First-principles data

PBEsol predicts that the (100) surface of Ga5P4Sb [Imm2] (6.0 Å film) (remark: doubtful: it includes the strain energy of another functional's geometry) has a surface energy of 0.84 J/m².

PBE predicts that the (110) cubic InP surface [F-43m] (slab thickness = 16.9 Å) has a surface energy of 0.59 J/m². Experimentally, it has a surface energy of 0.86 J/m² ((110) face, fracture surface energy).

r2SCAN gives the (11-20) Hg2STe surface [R3m] (slab thickness = 4.4 Å) a surface energy of 0.10 J/m².

MACE-MPA-0 (machine-learned potential) predicts that the (010) Al3PAs2 surface [Imm2] (slab thickness = 18.0 Å) has a surface energy of 0.63 J/m².

PBEsol gives the (11-20) WSiC2 surface [R3m] (slab thickness = 7.8 Å) (remark: doubtful: it includes the strain energy of another functional's geometry) a surface energy of 2.19 J/m².

MACE-MPA-0 (machine-learned potential) predicts that the (110) surface plane of galena (PbS) (slab thickness = 18.8 Å) has a surface energy of 0.30 J/m².

revPBE gives the (010) m-HfO2 surface (slab thickness = 7.7 Å) (remark: doubtful: it includes the strain energy of another functional's geometry) a surface energy of 2.39 J/m².

AM05 gives the (11-20) NbMoN2 surface [P-6m2] (slab thickness = 4.4 Å) (remark: doubtful: it includes the strain energy of another functional's geometry) a surface energy of 2.21 J/m².

PET-MAD-S 1.6 (machine-learned potential) predicts that the (10-10) hexagonal PtPb surface (slab thickness = 3.8 Å) has a surface energy of 0.77 J/m².

LDA gives the (111) vacancy-ordered double perovskite Cs2SnCl6 surface (slab thickness = 12.4 Å) (remark: doubtful: it includes the strain energy of another functional's geometry) a surface energy of 0.12 J/m².

PET-OMat-S (machine-learned potential) predicts that the (11-20) surface of InGa3AlP5 [R3m] (5.9 Å film) has a surface energy of 0.74 J/m².

PBEsol gives the (10-10) CoCuSn2 surface [P-3m1] (slab thickness = 3.4 Å) a surface energy of 1.21 J/m².